DFT results

At the transition-state theory on optB88-vdW//r²SCAN+rVV10 level, the reaction Ru(tmm)(CO)3 → Ru(tmm)(CO)2* + CO* (Ru(tmm)(CO)3 = tricarbonyl(trimethylenemethane)ruthenium) at a full inhibitor layer of pyridine (bound by pyridine → C5H4N* + ½ H2; 4.7 per nm²) on bare W(110) (1.48 nm² cell, gas at 10 Pa) (remark: not checked against measurements; a higher saddle may lie on the way; an unconfirmed saddle; the inhibitors move aside, over an unknown barrier; with estimated vibrations) shows a base-10 logarithm of the unimolecular rate constant from the adsorbed state in s⁻¹ at 250 °C of -13.0. At the transition-state theory on rev-vdW-DF2//r²SCAN+rVV10 level, the reaction Hf(NO3)4 → Hf(NO3)4* (between the inhibitors) at a full inhibitor layer of acetylacetone (enol) (bound by Hacac → C5H7O2* + ½ H2; 2.5 per nm²) on bare Ru(0001) slab (1.57 nm² cell, gas at 10 Pa) (remark: not checked against measurements; from a constrained structure, not a true saddle; the adsorbed precursor is ionized, so this holds only at about one per cell; the inhibitors move aside, over an unknown barrier; the top may be a constrained point on the way into the layer; with estimated vibrations) shows a base-10 logarithm of the unimolecular rate constant from the adsorbed state in s⁻¹ at 250 °C of 3.6. At the transition-state theory on ωB97M-V//r²SCAN+rVV10 level, the reaction O-H* + HfI4 → O-HfI3* + HI at a full inhibitor layer of ethanol (bound by EtOH + OH* → C2H5O* + H2O; 5.9 per nm²), less one molecule per cell, on amorphous HfO<sub>2</sub> with 6.7 OH/nm² (1.19 nm² cell, gas at 10 Pa) (remark: not checked against measurements; a lower path may exist; an unconfirmed saddle; one patch of a glass that a learned potential made; with estimated vibrations) shows a base-10 logarithm of the unimolecular rate constant from the adsorbed state in s⁻¹ at 250 °C of -0.3. According to transition-state theory on ωB97M-V//r²SCAN+rVV10, the reaction N-H* + Hf(MeCp)2Me(OMe) → N-Hf(MeCp)2Me* + MeOH (with that N pulled off the surface, so that the unit has no bond to the surface; Hf(MeCp)2Me(OMe) = methoxo(methyl)bis(methylcyclopentadienyl)hafnium) on AlN(0001), with NH2 on three in four of the top Al atoms and NH3 on the rest (1.00 nm² cell, gas at 10 Pa) (remark: r2SCAN+rVV10 missed its lab check on sticking probabilities; a higher saddle may lie on the way; the polar slab has an unscreened field; with estimated vibrations) has a base-10 logarithm of the unimolecular rate constant from the adsorbed state in s⁻¹ at 250 °C of -10.6. At the transition-state theory on ωB97M-V//r²SCAN+rVV10 level, the reaction Ru(C6H6)(chd·H)* + H2 → RuH(C6H6)(chd·H)* + H* (with that H on an atom that held the fragment) on amorphous Si3N4 with 4.3 NH2 and 4.3 NH per nm², carrying the product of N-H* + Ru(C6H6)(chd) → N-Ru(C6H6)(chd·H)* (1.16 nm² cell, gas at 10 Pa) (remark: not checked against measurements; a lower path may exist; its edge-sharing tetrahedra may be unusually reactive; one patch of a glass that a learned potential made; the precursor's own reaction is doubtful; the slab has a lower form; with estimated vibrations) shows a base-10 logarithm of the unimolecular rate constant from the adsorbed state in s⁻¹ at 250 °C of 6.8. At the transition-state theory on optB88-vdW//r²SCAN+rVV10 level, the reaction O-H* + MoO2Cl2 → O-MoOCl2(OH)* at a full inhibitor layer of ethanol (bound by EtOH + OH* → C2H5O* + H2O; 4.7 per nm²), less one molecule per cell, on amorphous Ta<sub>2</sub>O<sub>5</sub> with 4.7 OH/nm² (1.27 nm² cell, gas at 10 Pa) (remark: not checked against measurements; one patch of a glass that a learned potential made; the slab has a lower form; with estimated vibrations) shows a base-10 logarithm of the unimolecular rate constant from the adsorbed state in s⁻¹ at 400 °C of 8.5. According to transition-state theory on optB88-vdW//r²SCAN+rVV10, the reaction Ru(tmm)(CO)3 → Ru(tmm)(CO)2* + CO* (Ru(tmm)(CO)3 = tricarbonyl(trimethylenemethane)ruthenium) at a full inhibitor layer of ethanol (bound by EtOH → C2H5O* + ½ H2; 5.4 per nm²) on bare Co(0001) slab (1.47 nm² cell, gas at 10 Pa) (remark: not checked against measurements; from a constrained structure, not a true saddle; the inhibitors move aside, over an unknown barrier; the top may be a constrained point on the way into the layer; with estimated vibrations) has a base-10 logarithm of the unimolecular rate constant from the adsorbed state in s⁻¹ at 250 °C of -3.1. According to transition-state theory on ωB97M-V//r²SCAN+rVV10, the reaction imidazole → N2C3H3* + H* (by N-H scission) on amorphous Al<sub>2</sub>O<sub>3</sub> with 7.2 OH/nm² (1.11 nm² cell, gas at 10 Pa) (remark: r2SCAN+rVV10 missed its lab check on sticking probabilities; one patch of a glass that a learned potential made; the slab has a lower form; with estimated vibrations) has a base-10 logarithm of the unimolecular rate constant from the adsorbed state in s⁻¹ at 250 °C of -5.1. At the transition-state theory on optB88-vdW//r²SCAN+rVV10 level, the reaction MoCp2H2 → C10H11Mo* + H* (by C-H scission, with further changes of bonds; MoCp2H2 = bis(cyclopentadienyl)dihydridomolybdenum) on bare C54-TiSi2(001) (1.57 nm² cell, gas at 10 Pa) (remark: r2SCAN+rVV10 missed its lab check on sticking probabilities; a higher saddle may lie on the way; the adsorbed molecule has a nearly broken bond; the slab has a lower form; with estimated vibrations) shows a base-10 logarithm of the unimolecular rate constant from the adsorbed state in s⁻¹ at 250 °C of 10.3. According to transition-state theory on rev-vdW-DF2//r²SCAN+rVV10, the reaction O-[C4H12NSi]* + Hf(NMe2)4 → O-Hf(NMe2)3* + [C4H12NSi]NMe2 (Hf(NMe2)4 = tetrakis(dimethylamido)hafnium) at a full inhibitor layer of bis(dimethylamino)dimethylsilane (bound by SiMe2(NMe2)2 + H* → SiC4H12N* + C2H7N; 2.1 per nm²) on amorphous SiO<sub>2</sub> with 4.1 OH/nm² (1.45 nm² cell, gas at 10 Pa) (remark: not checked against measurements; one patch of a glass that a learned potential made; the slab has a lower form; with estimated vibrations) has a base-10 logarithm of the unimolecular rate constant from the adsorbed state in s⁻¹ at 250 °C of -9.8. At the transition-state theory on HSE06-D3(BJ)//r²SCAN+rVV10 level, the reaction Ru(dmpd)2 → Ru(dmpd)* + dmpd* (Ru(dmpd)2 = bis(2,4-dimethylpentadienyl)ruthenium) on amorphous MoO<sub>3</sub> with 4.1 OH/nm² (model of the native oxide on Mo) (1.46 nm² cell, gas at 10 Pa) (remark: r2SCAN+rVV10 missed its lab check on sticking probabilities; a structure isn't fully relaxed; from a constrained structure, not a true saddle; includes a surface proton's move; its electronic state is in doubt; one patch of a glass that a learned potential made; with estimated vibrations) shows a base-10 logarithm of the unimolecular rate constant from the adsorbed state in s⁻¹ at 250 °C of -10.0. According to transition-state theory on rev-vdW-DF2//r²SCAN+rVV10, the reaction AlMe3 → AlMe2* + Me* (AlMe3 = trimethylaluminium) on Cu<sub>2</sub>O(100) model of the Cu native oxide, with 5.6 bridging OH sites per nm² (1.43 nm² cell, gas at 10 Pa) (remark: this method missed its lab check on sticking probabilities; the saddle covers only part of the step; with estimated vibrations) has a base-10 logarithm of the unimolecular rate constant from the adsorbed state in s⁻¹ at 250 °C of 2.8.